First-principles data

cubic diamond (carbon), Pt_C, net spin 0 μB at charge 0 and 1 μB at charge -1, in a metastable form at charge -1
functional: HSE
remark: the spin is unsure
E(−/0) - E_VBM: 3.95 eV
E_CBM - E(−/0): 1.35 eV

CO_S substitutional complex in monolayer 1T-HfS2 without substrate
functional: r2SCAN+rVV10
remark: the same atoms are lower as another defect; one charge is never the lowest in HSE06 (negative U); such values missed their lab check
E(0/+) - E_VBM: 0.54 eV
E_CBM - E(0/+): 1.08 eV
Fermi-level position of the +1/0 charge-state transition, with the vacuum level as zero: -6.17 eV

Dy2O3 [Ia-3], Cu on Dy's site, on the 8a site with 6 O neighbours at a mean 2.28 Å
functional: HSE
remark: less sure for a partly filled d or f shell; the host's gap may be too narrow; this method missed its lab check
E(−/0) - E_VBM: 1.72 eV
E_CBM - E(−/0): 3.75 eV
E(2−/−) - E_VBM: 3.60 eV
E_CBM - E(2−/−): 1.87 eV

zinc blende boron monoarsenide, Ti_B, net spin 1 μB at charge 0 and 2 μB at charge -1
functional: HSE
E(−/0) - E_VBM: 1.36 eV
E_CBM - E(−/0): 0.46 eV

ZnMgSe2 [P-4m2], Sb_Zn, an ordered alloy
functional: HSE
remark: the host's gap may be too narrow
E(+/2+) - E_VBM: 0.50 eV
E_CBM - E(+/2+): 2.44 eV
E(0/+) - E_VBM: 2.04 eV
E_CBM - E(0/+): 0.90 eV
E(−/0) - E_VBM: 2.53 eV
E_CBM - E(−/0): 0.41 eV

ordered AlSb₀.₇₅As₀.₂₅ [P-43m], Al-site Bi, an ordered alloy
functional: HSE
remark: spin-orbit coupling matters here, and is left out
E(0/+) - E_VBM: 0.58 eV
E_CBM - E(0/+): 0.85 eV

rutile GeO2 [P42/mnm], Zn on Ge's site, net spin 3 μB at charge +1 and 2 μB at charge 0
functional: HSE
E(0/+) - E_VBM: 0.08 eV
E_CBM - E(0/+): 3.69 eV

hafnon (hafnium(IV) silicate), W_Si
functional: G₀W₀@r2SCAN + r2SCAN relaxation energies
remark: spin-orbit coupling matters here, and is left out; less sure for a partly filled d or f shell; an unsure finite-size correction; the host's gap may be too narrow; not converged with the cell's size; not checked against measurements
E(4−/3−) - E_VBM: 6.69 eV